Computed values

La2MgO4 (Cmce) was studied in derived from the RPA on the volume (on PBEsol's orbitals), where its RPA mass density equals 6.35 g/cm^3.
Ba4InNbO8 (Cmmm) was studied in derived from the RPA on the volume (on PBEsol's orbitals), where its RPA mass density equals 6.36 g/cm^3.
Within derived from the RPA on the volume (on PBEsol's orbitals), SrHgCdF6 (P-6) is found to have a RPA mass density of 7.35 g/cm^3.
Within derived from the RPA on the volume (on PBEsol's orbitals), rhombohedral perovskite lanthanum gallate is found to have a RPA mass density of 7.21 g/cm^3. When LaGaO3 (perovskite, Pnma) is measured, the density is 7.208 g/cm³ (from unit-cell volume).